{"compound": "Al2RuPd", "space_group": "Fm-3m", "method": "MS2", "ΔE_f [eV per atom]": -0.8}
{"compound": "Ba4BiAsO8", "space_group": "Cmmm", "system": "+1.5% uniaxial strain along [100]", "method": "DFT (PBEsol)", "total energy per atom referenced to zero strain [meV atom⁻¹]": 1.375, "axial stress under uniaxial loading (tensile positive) [GPa]": 1.778}
{"compound": "AuIn", "space_group": "Pnma, no. 62", "method": "DFT (PBEsol)", "density of electronic states g(E) within roughly 0.2 eV on either side of the Fermi level [states/eV per atom]": 0.296}
{"compound": "4H-zinc sulphide", "method": "HSE06 hybrid DFT", "theoretical lowest direct bandgap [eV]": 3.318, "lab value": "band gap = 3.85 eV (4H)"}